{"formula": "ordered ZnSe0.25S0.75", "sg": "P-43m", "case": "Y at the Zn position, ordered phase of the alloy", "xc": "DD-RSH-CAM", "dNN(Y–S) at q = +1 [angstrom]": 2.56, "Δr(Y) from the lattice site, q = +1 [angstrom]": 0.09, "dNN(Y–S) at q = 0 [angstrom]": 2.57, "Δr(Y) from the lattice site, q = 0 [angstrom]": 0.36, "dNN(Y–S) at q = -1 [angstrom]": 2.58, "Δr(Y) from the lattice site, q = -1 [angstrom]": 0.25}